RPBE run on 4-atom Nb nanocluster on bare Si-Co-Si-terminated CoSi2(111), unreacted with the surface (remark: the same calculation in r2SCAN+rVV10 missed its lab check; rests on an intact structure that is metastable against reacting with the surface; the flat form isn't level) finished: total energy difference, heaped or upright configuration minus flat-lying configuration = 0.78 eV
HSE06 run on regular oxygen atom near the interface of SiO2 on silicon(110), 1.0 Å into the amorphous SiO2 from interface 2, total charge +1, reaction: H in a bond of the channel → H on the interface's O (remark: one path at one site in one model; may include a change elsewhere in the stack; not checked against measurements) finished: activation energy of the forward reaction = 1.55 eV, activation energy of the reverse reaction = 1.70 eV, EFS − EIS = -0.14 eV
r²SCAN-D4/SMD//B3LYP-D4 run on OH⁻-induced Si-O bond cleavage of the Si(C6H5)(OH)2-OSiH3 cluster (low-k film or silane monolayer model) in aqueous solution, 3 additional explicit H₂O, etchant at 1 mol L⁻¹, associative reaction path (remark: this method missed its lab check) finished: overall free-energy barrier ΔG‡ (25 °C, largest climb from the reactants or any earlier minimum) = 47.5 kJ mol⁻¹, log10 k (Eyring, per bond, k in s⁻¹, 25 °C, 1 M etchant) = 4.5
r²SCAN run on Σ5 (001) coincidence-site-lattice twist boundary decorated with boron in body-centred cubic tungsten, segregant areal density 1.0 nm^-2 (remark: this method missed its lab check) finished: solute segregation energy from its most stable site in bulk W to the most favourable segregation site (negative for exothermic segregation) = -4.51 eV
r²SCAN run on amorphous In-Ga-Zn-O (In:Ga:Zn = 1:3:6), O atom (bonded to 1 Ga and 2 Zn; 3.49 Å from the defect) at an O vacancy holding two H (charge 0; as two H on metals; the missing O was bonded to 1 Ga and 3 Zn; nearest metals Ga at 1.6 Å, Zn at 2.1 Å, Zn at 2.2 Å, Zn at 2.7 Å and Zn at 3.4 Å) (remark: such values missed their lab check; a learned potential made the glass; the sign means little, as η is near 1) finished: C_Q (e²qQ/h) of ¹⁷O = -5.07 MHz, asymmetry ηQ of the quadrupole coupling tensor = 0.98
r²SCAN-D4/SMD//B3LYP-D4 run on the aqueous reaction H2O + Se(GeH3)(GeH2OH) → SeH(GeH3) + GeH2(OH)2, undissociated molecules at 1 mol/L in pure water, no explicit solvent (remark: checked against only a few measurements) finished: reaction Gibbs energy ΔrG at 25 °C = 16.7 kJ mol⁻¹
r²SCAN run on cubic Y2O3 (Ia-3), interstitial Mn, in the lowest form on its migration path (remark: depends on the cell's size; a rival form or path lies close; an unsure charge correction; not checked against measurements) finished: relaxation volume ΔV_rel of the +3 charge state, Fermi energy at the valence band edge = 13.4 Å3, relaxation volume in charge state +3 with the Fermi level at the conduction band minimum = 26.5 Å3
r²SCAN+rVV10 run on pristine Ru(0001), Hf atom (bonded to 4 N, and to 2 Ru of the surface) of intact adsorbed Hf(NEt2)4, areal coverage of 0.63 per square nanometer finished: Hf-N bond length (min) = 2.13 Å, longest Hf–N bond = 2.18 Å, minimum Hf–Ru bond distance to the substrate = 2.84 Å, d_max(Hf–Ru_surf) = 2.92 Å, z − z(top heavy atom of the adsorbate-free surface) = 2.6 Å
LAK on r²SCAN geometries run on amorphous In-Ga-Zn oxide (In:Ga:Zn = 2:1:2), O atom (bonded to 1 In and 2 Ga; 2.80 Å from the defect) at an O vacancy with one H 2.2 Å away (charge -1; as H on metal; the missing O was bonded to 2 In and 1 Zn; the metals nearest to the vacant site are Zn at 1.7 Å, In at 2.0 Å, In at 2.4 Å, Zn at 2.9 Å and Ga at 3.5 Å) (remark: such values missed their lab check; a learned potential made the glass; metals trap two of the electrons, and in HSE06 such forms are almost never as stable as charge +1) finished: C_Q (e²qQ/h) of ¹⁷O = 5.06 MHz
LAK on r²SCAN geometries run on a-In-Ga-O (cation ratio In:Ga = 1:5), Ga atom (bonded to 4 O; 3.84 Å from the defect) at an O vacancy (charge 0; the missing O was bonded to 3 Ga; nearest metals Ga at 1.5 Å, Ga at 1.5 Å, Ga at 3.4 Å, Ga at 3.7 Å and Ga at 3.7 Å) (remark: such values missed their lab check; a learned potential made the glass; includes a lasting rearrangement of the glass) finished: ⁷¹Ga NMR quadrupolar coupling parameter C_Q = 21.3 MHz
transition-state theory on r²SCAN+rVV10 run on 4H-SiC(0001), with one H on each top Si atom, reaction Si-H* + InMe3 → Si-InMe2* + CH4 (ligand exchange on a hydrogen-ended surface), 0.98 nm² cell (remark: not checked against measurements; on the hexagonally stacked one of this polytype's two terraces) finished: log10 of the rate constant (s⁻¹) for reaction from the adsorbed state at 300 °C = -2.2, log10 of the rate constant (s⁻¹) for reaction from the adsorbed state at 400 °C = 0.0
G0W0@ωB97X-D3(BJ)//ωB97X-D3(BJ) run on gaseous O2CH, name: the neutral radical of the formato ligand (remark: not checked against measurements) finished: vertical ionization energy from occupied level 1 (counted from the HOMO, degenerate levels as one) = 12.1 eV, vertical ionization energy from occupied level 2 (counted from the HOMO, degenerate levels as one) = 13.0 eV, vertical ionization energy from occupied level 3 (counted from the HOMO, degenerate levels as one) = 13.4 eV, vertical ionization energy from occupied level 4 (counted from the HOMO, degenerate levels as one) = 14.5 eV, vertical ionization energy from occupied level 5 (counted from the HOMO, degenerate levels as one) = 16.8 eV, vertical ionization energy from occupied level 6 (counted from the HOMO, degenerate levels as one) = 16.8 eV
binary-encounter-Bethe (BEB) theory on G0W0 levels//ωB97X-D3(BJ) run on gaseous ZnEt(NiPr2), name: (diisopropylamido)(ethyl)zinc (remark: not checked against measurements) finished: ⟨σ_ion v⟩ for Maxwellian electrons at kT_e = 2 eV = 9.2e-16 m³/s, ⟨σ_ion v⟩ for Maxwellian electrons at kT_e = 3 eV = 6.4e-15 m³/s, ⟨σ_ion v⟩ for Maxwellian electrons at kT_e = 5 eV = 3.9e-14 m³/s, ⟨σ_ion v⟩ for Maxwellian electrons at kT_e = 10 eV = 2e-13 m³/s
DLPNO-CCSD(T)/CBS//B3LYP-D4 plus ωB97M-V/SMD solvation run on the aqueous reaction Si(CH3)2(NH2)(NHSiH3) + H2O2 → Si(CH3)2(NH2)(OOH) + SiH3(NH2), undissociated molecules at 1 mol/L in pure water, no explicit solvent (remark: checked against only a few measurements) finished: reaction Gibbs energy ΔrG at 25 °C = -29.4 kJ mol⁻¹
r²SCAN on HSE06 geometries run on A-La2O3, substitutional germanium on the lanthanum site next to substitutional germanium on the lanthanum site, charge state -1, total spin 1/2, approximate point group C1 (remark: this charge is never the stable one) finished: total net spin on germanium atoms = 0.49 electrons, total net spin on lanthanum atoms = 0.05 electrons, total net spin on oxygen atoms = 0.46 electrons
rev-vdW-DF2 run on gaseous AuC10H17N2 in the saturated vapor over solid Au2(C10H17N2)2 (C10H17N2 has SMILES CC1(C)CC2CC(C)(C)[N-]C2=N1), molecular crystal, space group Pbca, 4 formula units per primitive cell (remark: this method missed its lab check on differences between like compounds; melting and decomposition are ignored; this method overstates metal-organics' vapor pressures, on average over tenfold; this functional's sublimation energies depend on the pseudopotentials) finished: mole fraction at the temperature giving a vapor pressure of 1 Torr = 1.1e-17
LAK on r²SCAN geometries run on amorphous In-Ga-Zn oxide (In:Ga:Zn = 10:1:1), In atom (bonded to 5 O; 3.89 Å from the defect) at interstitial H (charge -1; as H on metal; nearest metals Zn at 1.9 Å, Ga at 2.0 Å, In at 2.1 Å, In at 3.1 Å and In at 3.1 Å) (remark: such values missed their lab check, which had only other elements; a learned potential made the glass; usually not the lowest form at this charge) finished: quadrupole coupling constant C_Q of ¹¹⁵In = -151 MHz
r²SCAN+rVV10 run on GaN(0001) with three Cl for every four top Ga atoms, ligand transfer Cl* + Hhfac → hfac* + HCl, which hands hfac to a top Ga atom (originally bonded to 3 N and 2 Cl), 1.05 nm² slab cell (remark: not checked against measurements; includes a rearrangement after desorption; other bonds change too; the polar slab has an unscreened field) finished: energy of the desorbed gaseous product relative to its adsorbed state = 0.05 eV
r²SCAN run on zircon-type HfSiO4, vacant oxygen site next to substitutional nitrogen on the oxygen site, charge-state-specific ground-state geometry (remark: its two charges lie on unlike sites or axes; not checked against measurements) finished: trap level Et − Ev (+1/-1) = 2.88 eV, pressure derivative of the (+1/-1) level position above the valence-band maximum = -9 meV/GPa, ∂(E_CBM − ε(+1/-1))/∂P = 34 meV/GPa
HISS run on Mg1 O1 (Fm-3m), substitutional osmium on the magnesium site, M_tot = 1 μ_B at q = +1, M_tot = 0 μ_B at q = 0 (remark: this method missed its lab check) finished: trap level Et − Ev (+1/0) = 4.21 eV, trap depth Ec − Et (+1/0) = 3.60 eV
rev-vdW-DF2 run on reaction Rh(Me-amd)(CO)2(g) + O2(g) → Rh(s) + CH3NC(CH3)NCH2(g) + 2 CO2(g) + 1/2 H2(g), Me-amd: N,N'-dimethylacetamidinate (remark: this method missed its lab check, putting depositions too far uphill) finished: ΔEel for the reaction = -3.90 eV, reaction Gibbs energy at 200 °C with all gaseous species at partial pressures of 1 bar = -4.80 eV, reaction Gibbs energy at 300 °C with all gaseous species at partial pressures of 1 bar = -4.96 eV, reaction Gibbs energy at 400 °C with all gaseous species at partial pressures of 1 bar = -5.12 eV
PBEsol on rescaled r²SCAN geometries run on Ti (P6_3/mmc), suspended 0.79 nm diameter [0001]-oriented nanowire, 13 atoms per period (remark: partly reconstructed from the ideal cut; a lower magnetic state may have been missed) finished: highest atom-resolved magnetic moment = 0.97 μB, lowest signed atom-resolved magnetic moment (positive along the largest moment) = -0.62 μB, sum of local magnetic moments per 13-atom cell = 0.95 μB
rev-vdW-DF2//r²SCAN+rVV10 run on MgF2(110), ligand transfer F* + AlCl2(CH3) → Cl* + AlFCl(CH3), which hands Cl to a top Mg atom (originally bonded to 5 F), 1.58 nm² cell (remark: not checked against measurements; the ligand ends on another atom) finished: reaction energy at infinite separation of both reactants and products = 0.16 eV
HSE06 run on wurtzite AlN, substitutional titanium on the aluminum site next to substitutional scandium on the aluminum site, charge-state-specific ground-state geometry (remark: not checked against measurements) finished: change in defect formation energy at -1.5% volumetric strain under hydrostatic deformation, charge state 0 = 230 meV, change in defect formation energy at +1.5% volumetric strain under hydrostatic deformation, charge state 0 = -224 meV, strain-induced shift in formation energy under -2% in-plane biaxial strain on (001), charge state q = 0 = 649 meV, strain-induced shift in formation energy under +2% in-plane biaxial strain on (001), charge state q = 0 = -677 meV, formation enthalpy change of the defect in charge state 0 with uniaxial loading along [100] to -1% strain, preferred orientation = 108 meV, formation enthalpy change of the defect in charge state 0 with uniaxial loading along [100] to +1% strain, preferred orientation = -135 meV
one-shot HSE06 on r²SCAN+rVV10 orbitals and geometries run on free-standing Hf0.5Zr0.5O2 slab (parent phase: polar orthorhombic Pca21, orientation: (100), cation layers: 6), polar c axis, alternate Hf and Zr layers, 1 × 2 in-plane cell, bare surfaces, 2 In-for-Hf substitution and 1 O vacancy per 51 Å² cell, dopants in the outermost cation plane at the face that had the lower vacuum level before doping (remark: not checked against measurements; the doped film is only metastable; the k-mesh can miss a band edge) finished: IP (face with the higher vacuum level prior to doping) = 8.36 eV, IP at the lower-vacuum-level face (pre-doping) = 8.00 eV, electron affinity at the face with the higher vacuum level before doping = 4.44 eV, EA, face with the lower undoped vacuum level = 4.08 eV, theoretical band gap (counting any surface states) = 3.92 eV
DD-r²SCAN run on Ga1 In1 O4 Zn1 (P2/m), oxygen self-interstitial next to the oxygen self-interstitial, ordered-cation model, N↑ − N↓ equivalent to 0 μB at q = +2 and 1 μB at q = +1, q = +2 not in its lowest-energy configuration but a metastable one (remark: a lower electronic state was found; one charge is never the lowest (negative U); the pair isn't bound at some charges; from an extrapolated curve; such values missed their lab check) finished: structural relaxation energy of the q = +1 state from the atomic positions of the q = +2 state = 4.14 eV
RPBE//r²SCAN+rVV10 run on fluorinated monoclinic HfO2(-111), with 18.3 F per nm², ligand transfer F* + CH3COOH → CH3COO* + HF, which hands CH3COO to a top Hf atom (originally bonded to 5 F and 3 O), 1.31 nm² cell (remark: not checked against measurements; the starting site has a lower form; the surface is metastable, as it has a lower form) finished: energy of adsorption before the reaction step (negative if bound) = -0.30 eV
unimolecular rate theory on ωB97M(2)//PBE0-D3(BJ) run on gaseous Al(N(CH3)2)2(Me-amd), 10 Pa in 100 Pa of N2, Me-amd: N,N'-dimethylacetamidinate (remark: the same calculation in ωB97M-V missed its lab check on main-group rates) finished: lg(k/s⁻¹) at 400 °C, total for one-step unimolecular decomposition = -1.8
r²SCAN+rVV10 run on bare Mo(110) surface, band of the symmetric C-H stretch of CH3 bonded to C (2 modes per cell) at the reacting site after the step AlMe2(OiPr) → AlMe(OiPr)* + Me*, 1.1 nm² per periodic cell (remark: not checked against measurements; the product may have lower forms) finished: infrared intensity per cell for polarization perpendicular to the surface = 3.2 km/mol
r²SCAN+rVV10 run on 6-atom gold nucleus on the surface of monolayer MoSe2, unreacted with the surface (remark: this method missed its lab check; the flat form isn't level) finished: total energy difference, heaped or upright configuration minus flat-lying configuration = 0.00 eV
r²SCAN+rVV10 run on amorphous TiSi2O6, one NH3 molecule, at one cell's bottleneck, in a ring of 1 Ti, 5 Si and 6 O atoms, centred 1.66 Å from the nearest atom of the undisturbed glass, closest contact H to O 1.76 Å, at the transition state (remark: a learned potential made the glass; one of the path's saddles is unconfirmed, so the barrier may be too low; a lower path may be missing) finished: 7th highest harmonic eigenfrequency of the guest with the glass immobilised = 760 cm^-1, 8th highest harmonic eigenfrequency of the guest with the glass immobilised = 610 cm^-1, 9th highest harmonic eigenfrequency of the guest with the glass immobilised = 420 cm^-1, 10th highest harmonic eigenfrequency of the guest with the glass immobilised = 390 cm^-1, 11th highest harmonic eigenfrequency of the guest with the glass immobilised = 250 cm^-1
DD-PBE0 on HSE06 geometries run on m-ZrO2, oxygen self-interstitial next to substitutional niobium on the zirconium site, charge -2, spin 1/2, about C1 symmetry, nucleus: Zr with 7 O at 2.05 to 2.38 Å, 3.42 Å from the atom with the most spin (remark: not checked against measurements) finished: CQ(⁹¹Zr) = -32.3 MHz